Q: What does diffusion Monte Carlo on cohesion (with LDA's fixed nodes, against r2SCAN+rVV10) give for trigonal B3 Br2 N3 Sb2 Te2 (space group P321, No. 150)?
A: The ΔE_coh (DMC − DFT) is -0.12 eV per atom.

Task: estimate the diffusion Monte Carlo on cohesion (with LDA's fixed nodes, against r2SCAN) result for SrI2 (space group Pbca).
Answer: ΔE_coh (DMC − DFT) 0.08 eV per atom

Task: estimate the diffusion Monte Carlo on cohesion (with LDA's fixed nodes, against r2SCAN) result for rhombohedral Be10 C4 Mg1 N2 (space group R-3m, No. 166).
Answer: ΔE_coh (DMC − DFT) -0.26 eV per atom

Q: What does diffusion Monte Carlo on cohesion (with LDA's fixed nodes, against r2SCAN+rVV10) give for monoclinic B3 O6 Sb1 (space group C2, No. 5)?
A: The ΔE_coh (DMC − DFT) is -0.16 eV per atom.

Q: What does diffusion Monte Carlo on cohesion (with LDA's fixed nodes, against r2SCAN) give for monoclinic Cs1 O2 Sb1 (space group C2/c, No. 15)?
A: The ΔE_coh (DMC − DFT) is 0.02 eV per atom.

Q: What does diffusion Monte Carlo on cohesion (with LDA's fixed nodes, against r2SCAN) give for Mg3SeO6 (space group R-3)?
A: The ΔE_coh (DMC − DFT) is -0.08 eV per atom.

Q: What does diffusion Monte Carlo on cohesion (with LDA's fixed nodes, against r2SCAN+rVV10) give for ZrOTe (space group P4/nmm)?
A: The ΔE_coh (DMC − DFT) is -0.04 eV per atom.

Q: What does diffusion Monte Carlo on cohesion (with LDA's fixed nodes, against r2SCAN+rVV10) give for orthorhombic Al1 P1 S4 (space group I222, No. 23)?
A: The ΔE_coh (DMC − DFT) is -0.11 eV per atom.

Q: What does diffusion Monte Carlo on cohesion (with LDA's fixed nodes, against r2SCAN) give for zinc blende MgSe?
A: The ΔE_coh (DMC − DFT) is -0.04 eV per atom.

Q: What does diffusion Monte Carlo on cohesion (with LDA's fixed nodes, against r2SCAN+rVV10) give for orthorhombic Br2 Ca2 S1 (space group Pnma, No. 62)?
A: The ΔE_coh (DMC − DFT) is -0.20 eV per atom.

Task: estimate the diffusion Monte Carlo on cohesion (with LDA's fixed nodes, against r2SCAN) result for hexagonal Ca3 Si4 (space group P6₃/m, No. 176).
Answer: ΔE_coh (DMC − DFT) -0.29 eV per atom

Task: estimate the diffusion Monte Carlo on cohesion (with LDA's fixed nodes, against r2SCAN) result for CsSrI3 (space group Pnma).
Answer: ΔE_coh (DMC − DFT) 0.07 eV per atom

Q: What does diffusion Monte Carlo on cohesion (with LDA's fixed nodes, against r2SCAN) give for antifluorite Li₂S?
A: The ΔE_coh (DMC − DFT) is 0.04 eV per atom.

Q: What does diffusion Monte Carlo on cohesion (with LDA's fixed nodes, against r2SCAN) give for tetragonal BaC₂?
A: The ΔE_coh (DMC − DFT) is -0.05 eV per atom.

Task: estimate the diffusion Monte Carlo on cohesion (with LDA's fixed nodes, against r2SCAN+rVV10) result for rhombohedral As2 Se1 Te2 (space group R-3m, No. 166).
Answer: ΔE_coh (DMC − DFT) -0.22 eV per atom

Task: estimate the diffusion Monte Carlo on cohesion (with LDA's fixed nodes, against r2SCAN) result for monoclinic B2 Be1 C2 (space group Pm, No. 6).
Answer: ΔE_coh (DMC − DFT) -0.16 eV per atom

Q: What does diffusion Monte Carlo on cohesion (with LDA's fixed nodes, against r2SCAN) give for cubic Ba2 Br1 Li1 O6 (space group Fm-3m, No. 225)?
A: The ΔE_coh (DMC − DFT) is -0.15 eV per atom.

Task: estimate the diffusion Monte Carlo on cohesion (with LDA's fixed nodes, against r2SCAN+rVV10) result for trigonal B9 N9 Sb2 (space group P321, No. 150).
Answer: ΔE_coh (DMC − DFT) -0.13 eV per atom

Task: estimate the diffusion Monte Carlo on cohesion (with LDA's fixed nodes, against r2SCAN+rVV10) result for orthorhombic Ba1 N8 Si6 (space group Imm2, No. 44).
Answer: ΔE_coh (DMC − DFT) -0.08 eV per atom

Q: What does diffusion Monte Carlo on cohesion (with LDA's fixed nodes, against r2SCAN) give for orthorhombic F1 N1 Si1 (space group Pca2₁, No. 29)?
A: The ΔE_coh (DMC − DFT) is 0.10 eV per atom.